DFT results

DD-PBE0 predicts that O-site vacancy in the amorphous phase of Ga2O3 (Fermi level at the conduction band minimum, against ½O2) (remark: a learned potential made the glass; not checked against measurements) has a standard deviation of the formation energy over sites, charge state +2 of 0.74 eV and a standard deviation of the formation energy over sites, charge state 0 of 0.37 eV.

rev-vdW-DF2 predicts that a 4-atom Mo cluster on bare GaN(10-10) (lowest form found, unreacted with the surface) (remark: the same calculation in r2SCAN+rVV10 missed its lab check; rests on an intact structure that is metastable against reacting with the surface) has an energy gain per atom on clustering of isolated adatoms (positive if clustering is favorable) of 1.33 eV, a detachment energy of one atom to an isolated adatom of 1.93 eV, an energy per atom relative to the bulk metal of 2.09 eV, an average binding energy per atom of the supported cluster, free-atom reference (positive = bound) of 4.66 eV and a fragmentation energy into adsorbed clusters of 2 and 2 atoms of 0.84 eV.

ωB97M-V with measured sublimation enthalpies predicts that the reaction Ir(Me-amd)(CO)2(g) + 1/2 H2O2(g) → Ir(s) + CH3NC(CH3)NCH2(g) + 2 CO(g) + H2O(g) (Me-amd: N,N'-dimethylacetamidinate) (remark: this method missed its lab check) has an enthalpy change of the reaction at 298 K of -0.09 eV.

r²SCAN gives the Σ9 (221)[1-10] symmetric tilt boundary in fcc Rh a distance from the center of the largest interstitial hole to the nearest nucleus of 2.08 Å.